Calculated properties

compound & case & method & remark & binding energy per atom against free atoms (positive if bound) [eV] \\
\hline
6-atom Mo cluster on a free-standing MoS$_2$ monolayer with 1/16 of the top-layer S atoms removed & most stable configuration found, no reaction with the surface & HSE06+D3(BJ)//r2SCAN+rVV10 & the same calculation in r2SCAN+rVV10 missed its lab check; the program warned about an electronic state & 3.80 \\